| compound | theory | remark | thermochemical threshold E$_{th}$(0 K) [eV] |
|---|---|---|---|
| electron-attachment-induced fragmentation of gaseous Ga(OAc) into OAc⁻ and a neutral gallium atom | B2GP-PLYP-D3(BJ)//ωB97X-D3(BJ) | not checked against measurements | 1.56 |
| gas-phase dissociative ionization e⁻ + SiHMeCl2 → SiMeCl2 + H⁺ + 2 e⁻ | r2SCAN-D4//ωB97X-D3(BJ) | not checked against measurements | 17.32 |